Computed values

DFT-PBE gives In3PAsSb in Imm2 (+1.5% biaxial strain in the (100) plane, other dimensions held) an average distance from each atom to its closest neighbor of 2.706 angstrom, a shortest Sb–neighbor distance in the first coordination shell of 2.843 angstrom and a d$_{max}$ from Sb to its first coordination shell of 2.850 angstrom.